r2SCAN+D4 gives Al2B4N5As [P3m1] (at 6 GPa) a density of states within about 0.4 eV of the Fermi level of 0.158 states/eV per atom.

PBEsol predicts that CoCu4O5 [P3m1] has a density of states within about 0.4 eV of the Fermi level of 0.972 states/eV per atom, a spin polarisation near the Fermi level of -10.76 % and a largest spin moment on one atom of 2.333 μB.

PBE gives VW4Si10 [I4/mmm] (+1% biaxial strain in the (100) plane) a density of states within about 0.4 eV of the Fermi level of 0.219 states/eV per atom, an energy relative to the unstrained cell of 3.521 meV/atom and a mean in-plane stress, positive in tension of 4.215 GPa.

LDA gives AuCuO [Cmme] (on the lattice of InCuO) a density of states within about 0.4 eV of the Fermi level of 0.271 states/eV per atom.

PBE gives TaVC2 [P3m1] a density of states within about 0.4 eV of the Fermi level of 0.589 states/eV per atom, a spin polarisation near the Fermi level of -0.79 % and a largest spin moment on one atom of 0.372 μB.

r2SCAN gives ordered W0.5Mo0.5Al5 [P312] ((10-10) plane strained biaxially by -1%) a density of states within about 0.4 eV of the Fermi level of 0.179 states/eV per atom.

LDA gives AuAlTe2 [I4/mcm] (lattice fixed to that of AuGaTe2) a density of states within about 0.4 eV of the Fermi level of 0.472 states/eV per atom.

PBE gives TiV2TaO8 [Pm] a density of states within about 0.4 eV of the Fermi level of 0.337 states/eV per atom, a spin polarisation near the Fermi level of 97.82 % and a largest spin moment on one atom of 1.428 μB.

PBEsol gives ZrMn2 Laves phase a density of states within about 0.4 eV of the Fermi level of 1.292 states/eV per atom, a spin polarisation near the Fermi level of 12.20 % and a largest spin moment on one atom of 0.860 μB.

optB88-vdW predicts that HfZr4TiN6 [Cm] has a density of states within about 0.4 eV of the Fermi level of 0.307 states/eV per atom.

LDA predicts that LiZnC12 [P6/mmm] (lattice fixed to that of LiMgC12) has a density of states within about 0.4 eV of the Fermi level of 0.176 states/eV per atom.

PBE predicts that Hf2ZrNbO8 [Pmm2] (-1.2% uniaxial strain along [001]) (remark: doubtful) has a density of states within about 0.4 eV of the Fermi level of 0.253 states/eV per atom.